Simulation summary

With r²SCAN, we obtain for the (100) surface plane of Ge (space group P4₃2₁2) (8.9 Å thick hydrogen-passivated film) a distance between the film's outermost nuclei other than H of 7.947 Å and a shortest distance between two atoms other than H of 2.445 Å. With HSE06, we obtain for the (100) surface plane of ordered Si₀.₅Sn₀.₅ (space group C2) (13.2 Å thick hydrogen-passivated film) a distance between the film's outermost nuclei other than H of 13.03 Å and a shortest distance between two atoms other than H of 2.344 Å. With r²SCAN, we obtain for the (010) surface plane of ordered Sn₀.₂₅Ge₀.₇₅ (space group Imm2) (6.8 Å thick hydrogen-passivated film) a distance between the film's outermost nuclei other than H of 4.285 Å and a shortest distance between two atoms other than H of 2.444 Å. Calculations on the (101̄0) surface plane of ordered Sn₀.₂₅Si₀.₂₅Ge₀.₅ (space group P3̄m1) (7.1 Å thick hydrogen-passivated film) with r²SCAN yield a distance between the film's outermost nuclei other than H of 6.038 Å and a shortest distance between two atoms other than H of 2.337 Å. Calculations on the (001) surface of GeSi5 (space group P2/c) (16.4 Å film, hydrogen-capped) with GGA-PBEsol (remark: doubtful: the cell's symmetry or starting geometry may have kept it from a lower structure) yield a distance between the film's outermost nuclei other than H of 15.04 Å and a shortest distance between two atoms other than H of 2.326 Å. Calculations on the (101) surface of GeSi2 (space group I41/amd) (15.2 Å film, hydrogen-capped) with HSE06 yield a distance between the film's outermost nuclei other than H of 14.19 Å and a shortest distance between two atoms other than H of 2.345 Å. With r²SCAN, we obtain for the (010) surface of SnGe5 (space group P21/m) (8.2 Å film, hydrogen-capped) a distance between the film's outermost nuclei other than H of 6.356 Å and a shortest distance between two atoms other than H of 2.435 Å. Calculations on the (111) surface of C (space group Fd-3m) (10.3 Å film, hydrogen-capped) with r²SCAN yield a distance between the film's outermost nuclei other than H of 8.704 Å and a shortest distance between two atoms other than H of 1.534 Å. With HSE06, we obtain for the (100) surface plane of ordered Si₀.₅Ge₀.₅ (space group C2) (3.5 Å thick hydrogen-passivated film) a distance between the film's outermost nuclei other than H of 2.809 Å and a shortest distance between two atoms other than H of 2.327 Å. With r²SCAN, we obtain for the (100) surface of Si2GeSn (space group Ama2) (8.0 Å film, hydrogen-capped) a distance between the film's outermost nuclei other than H of 6.740 Å and a shortest distance between two atoms other than H of 2.384 Å. Calculations on the (101̄1) surface plane of hexagonal diamond Si (space group P6₃/mmc) (4.4 Å thick hydrogen-passivated film) with HSE06 yield a distance between the film's outermost nuclei other than H of 3.511 Å and a shortest distance between two atoms other than H of 2.314 Å. With HSE06, we obtain for the (100) surface plane of Si₃Ge₂Sn (space group I4̄m2) (6.0 Å thick hydrogen-passivated film) a distance between the film's outermost nuclei other than H of 4.122 Å and a shortest distance between two atoms other than H of 2.350 Å. Calculations on the (110) surface plane of ordered Ge₀.₂₅Si₀.₇₅ (space group I4̄2d) (7.8 Å thick hydrogen-passivated film) with HSE06 yield a distance between the film's outermost nuclei other than H of 5.831 Å and a shortest distance between two atoms other than H of 2.340 Å. Calculations on the (001) surface plane of SnGe₂ (space group Imma) (9.0 Å thick hydrogen-passivated film) with r²SCAN yield a distance between the film's outermost nuclei other than H of 7.898 Å and a shortest distance between two atoms other than H of 2.460 Å. Calculations on the (0001) surface plane of ordered Sn₀.₅Ge₀.₅ (space group P6₃/mmc) (21.2 Å thick hydrogen-passivated film) with r²SCAN yield a distance between the film's outermost nuclei other than H of 18.32 Å and a shortest distance between two atoms other than H of 2.451 Å. Calculations on the (010) surface plane of ordered Sn₀.₅Ge₀.₂₅Si₀.₂₅ (space group Pm) (6.4 Å thick hydrogen-passivated film) with r²SCAN yield a distance between the film's outermost nuclei other than H of 4.423 Å and a shortest distance between two atoms other than H of 2.391 Å. Calculations on the (010) surface plane of Sn₃GeSi₂ (space group Cm) (6.4 Å thick hydrogen-passivated film) with r²SCAN yield a distance between the film's outermost nuclei other than H of 4.375 Å and a shortest distance between two atoms other than H of 2.389 Å. Calculations on the (110) surface plane of ordered Ge₀.₇₅Si₀.₂₅ (space group I4̄2d) (4.0 Å thick hydrogen-passivated film) with HSE06 yield a distance between the film's outermost nuclei other than H of 1.972 Å and a shortest distance between two atoms other than H of 2.384 Å.